Calculated properties

Rb3I2ClF6 (C2/m) by PBEsol => D_calc 3.298 g/cm3, nearest-neighbor distance averaged over all atoms 2.224 angstrom, unit cell dimension a 7.958 angstrom, cell parameter along the b axis 13.78 angstrom, c-axis lattice parameter 6.569 angstrom, lattice angle β of the conventional cell 112.7 °
SnAg2STe2 (Cmc21) by HSE06 => calculated direct band gap 0.649 eV
In2Sc4AsTe (Cmmm) by HISS => atomic volume 24.2 A^3/atom
Ag2ScY (Fm-3m) by vdW-DF3-opt2 (remark: without LO-TO splitting) => highest-frequency Γ mode without LO–TO splitting 178 cm⁻¹
Ti2InB6 (R-3m) by PBEsol (remark: without LO-TO splitting) => highest-frequency Γ mode without LO–TO splitting 905 cm⁻¹
HfRuC (P-62m) by HSE06 => density of states within about 0.2 eV of the Fermi energy 0.392 states/eV per atom
ordered MgPbSe1.5Te0.5 (Cm) by PBEsol => B_0 34 GPa
HgKF (P4/nmm) by r²SCAN => directionally averaged hole effective mass (harmonic mean) 0.307 m0
hcp aluminum (P63/mmc), uniaxial [0001] strain of +1.6%, laterally clamped by PBEsol (remark: without LO-TO splitting) => highest-frequency Γ mode without LO–TO splitting 301 cm⁻¹
ordered Sr0.5Ca0.5O (P4/mmm) by HSE06 => unit cell dimension a 3.532 angstrom, c-axis lattice parameter 4.990 angstrom, D_calc 4.260 g/cm3, nearest-neighbor distance averaged over all atoms 2.495 angstrom
SrRuNiO6 (P312) by SCAN+rVV10 => density of states within about 0.2 eV of the Fermi energy 0.415 states/eV per atom, DOS spin polarization near E_F 100 %, largest local spin magnetic moment μ_spin 1.345 μ_B
Li2TeS (Cm) by PBEsol (remark: doubtful: it relaxed to a cell whose proportions differ from the given one's by over 8%) => ε_s 18.2
CuPt-ordered Ga0.5Al0.5As by vdW-DF-cx => calculated direct band gap 0.760 eV
NbTiGe (Pmmn) by PBEsol => bulk resistivity at room temperature 27.8 μΩ·cm
InTi2 (Cmcm) by PET-MAD-S 1.6 (machine-learned potential) (remark: without LO-TO splitting) => highest-frequency Γ mode without LO–TO splitting 254 cm⁻¹
B2 CoTi, shear strain of +4.5% between the [001] and [110] directions by LDA => magnetic moment per atom 0.00 μ_B/atom